Calculated properties

BaSr2Cd2O5 [C2/m, no. 12]
functional: DFT (PBEsol)
CBM effective mass: 0.30 m_e

Ba3CaSe4 [Cmmm, no. 65]
functional: DFT (r2SCAN)
remark: doubtful
CBM effective mass: 0.43 m_e

MgZnTiSnO6 [R3, no. 146]
functional: AM05
CBM effective mass: 0.97 m_e

CaAc2O4 [I4/mmm, no. 139]
functional: DFT (PBEsol)
CBM effective mass: 0.52 m_e

CsNaHgTe2 [I-4m2, no. 119]
functional: WC
CBM effective mass: 0.08 m_e

calcite-type magnesium carbonate
functional: DFT-LDA
CBM effective mass: 1.18 m_e

Pb3CdS2Se2 [R-3m, no. 166]
functional: DFT (r2SCAN)
CBM effective mass: 0.26 m_e

CaSO2 [Aea2]
functional: DFT-LDA
CBM effective mass: 2.90 m_e